Computed values

an unsupported 8-cation-layer ZrO2 (110) slab cleaved from the monoclinic P21/c phase (with 3 × (O replaced by NH) on each face per 39 Å² cell) was studied in r2SCAN+rVV10 (remark: not checked against measurements), where its mean bond length of N bound to 4 cations (inside the film) equals 2.14 Å and its mean Bader charge of N bound to 4 cations (inside the film) equals -1.66 e.